| formula | space group | system | theory | result |
|---|---|---|---|---|
| Ag2CdSiSe4 | I-42m, No. 121 | Se on the Si site | hybrid DFT (HSE06) | transition level above valence band (+1/0) 0.14 eV; transition level below conduction band (+1/0) 1.26 eV; transition level above valence band (0/-1) 1.29 eV; transition level below conduction band (0/-1) 0.11 eV |
| C3H4BN2Cl3 | P-1, No. 2 | Cl vacancy, Wyckoff position 2i (0.26, 0.25, 0.94) | r²SCAN+rVV10 with HSE06 band edges | transition level above valence band (+1/-1) 2.86 eV; transition level below conduction band (+1/-1) 2.83 eV |